Simulation summary

With vdW-DF-C09, we obtain for the (100) surface of LaFeSi (P4/nmm) (4.0 Å film) a total magnetic moment per atom of 0.3 μB/atom.

With PW91, we obtain for CoRu (001) (P2/m, monoclinic) (film thickness 6.4 Å) a total magnetic moment per atom of 0.7 μB/atom.

With DFT-PBEsol, we obtain for FeMnB2 (100) (Pmn21, orthorhombic) (film thickness 7.4 Å) a total magnetic moment per atom of 0.8 μB/atom.

Calculations on ZnMnOS (11-20) (P3m1, trigonal) (film thickness 7.3 Å) with DFT-PBE yield a total magnetic moment per atom of 1.2 μB/atom.

Calculations on MnNb (010) (Cmmm, orthorhombic) (film thickness 9.0 Å) with DFT-PBE yield a total magnetic moment per atom of 0.4 μB/atom.

Calculations on VInO3 (Pnma, orthorhombic) with DFT-PBEsol yield a total magnetic moment per atom of 0.4 μB/atom.

Calculations on the (111) surface of Co (Fm-3m) (6.0 Å film) with DFT-PBEsol yield a total magnetic moment per atom of 1.6 μB/atom.

Calculations on a slab model of the (010) surface of PtIr (around 8 angstroms thick, outermost iridium swapped out for nickel) with DFT-PBE yield a total magnetic moment per atom of 0.1 μB/atom.

With PBE+D3(BJ), we obtain for CeTe3 (Cmcm, orthorhombic) a total magnetic moment per atom of 0.2 μB/atom.

With DFT-PBEsol, we obtain for LiPd2Mn (110) (Fm-3m, cubic) (film thickness 6.4 Å) a total magnetic moment per atom of 1.1 μB/atom.

Calculations on Sn5Mn6MgGe (P6mm, hexagonal) with r2SCAN+rVV10 yield a total magnetic moment per atom of 1.5 μB/atom.

With BLYP, we obtain for NiCo2FeB2 (110) (Fmm2, orthorhombic) (film thickness 3.6 Å) a total magnetic moment per atom of 0.8 μB/atom.

Calculations on Sm (0001) (R-3m, rhombohedral) (film thickness 6.1 Å) with DFT-PBE (remark: doubtful) yield a total magnetic moment per atom of 6.5 μB/atom.

With DFT-PBEsol, we obtain for VInSe4 (P2/m, monoclinic) a total magnetic moment per atom of 0.1 μB/atom.

With DFT-PBE, we obtain for bcc Fe (110) (film thickness 5.9 Å) a total magnetic moment per atom of 2.6 μB/atom.

Calculations on tavorite-type FeSO4F (C2/c, monoclinic) with DFT-PBEsol (remark: not the ground state) yield a total magnetic moment per atom of 0.7 μB/atom.